According to hybrid DFT (HSE06), the point defect Ge<sub>Hf</sub> in HfSiO glass (atomic ratio Hf:Si:O = 16.7:16.7:66.7) (mean value for the sites sampled) (remark: this method failed its lab check; a learned potential made the glass; the carrier often lies away from the defect) has a transition level ε(0/+) measured from the VBM of 0.67 eV and a transition level ε(0/+) measured down from the CBM of 5.27 eV.
At the DFT (r2SCAN) level, holes trapped by the film itself in SiNO glass (atomic ratio Si:N:O = 36.4:18.2:45.5) (mean value for the sites sampled) (remark: the same calculation in HSE06 failed its lab check in oxides; a learned potential made the glass; only 2 of 6 sites gave a value) shows a transition level ε(+/2+) measured from the VBM of -2.04 eV and a transition level ε(0/2+) measured from the VBM of -1.20 eV.